Calculated properties

Compound & Space group & System & Method & Remark & ΔE_f [eV atom⁻¹] & experimental value \\
\hline
Cd2ZnC10N4O8H14Cl4 & No. 2 & - & r2SCAN & - & -0.70 & - \\
lead molybdate (PbMoO4) & No. 141 & - & r2SCAN-L & - & -1.95 & PbMoO4 (wulfenite, I41/a): formation enthalpy -1051.9 kJ/mol (298.15 K) \\
ScMnSi & No. 62 & - & r2SCAN & doubtful: it includes the strain energy of another functional's geometry & -0.63 & - \\
BiSb2Te4 & No. 166 & - & LDA & - & -0.09 & - \\
In2Sb2Se3Te3 & No. 44 & - & r2SCAN & - & -0.13 & - \\
PbMgSe2 & No. 12 & - & PET-MAD-S 1.6 (machine-learned potential) & - & -1.02 & - \\
TiNiPtAl & No. 216 & - & SevenNet-0 (machine-learned potential) & doubtful: it relaxed to a cell whose proportions differ from the given one's by over 8% & -0.88 & - \\
VIr4Ge3 & No. 139 & - & PBEsol & - & -0.16 & - \\
indium oxide (In2O3) & No. 36 & - & HSE06 & - & -1.36 & In2O3 (Ia-3): formation enthalpy -930.9 kJ/mol (298 K) \\
BaHgSi & No. 194 & - & MACE-MPA-0 (machine-learned potential) & - & -0.37 & - \\
Ga4NPAs2 & No. 115 & - & PBEsol & - & -0.22 & - \\
C3GeSi10 & No. 160 & - & SevenNet-l3i5 (machine-learned potential) & - & 0.28 & - \\
CaCoRuGe2 & F222 & F222 order & SevenNet-0 (machine-learned potential) & - & -0.51 & - \\
Na2TlPO4 & No. 121 & - & HSE06 & - & -2.05 & - \\
SnSb2Se2Te2 & Imm2 & - & r2SCAN & - & -0.14 & - \\
Ir2AlIn & No. 164 & - & MACE-MPA-0 (machine-learned potential) & - & -0.45 & - \\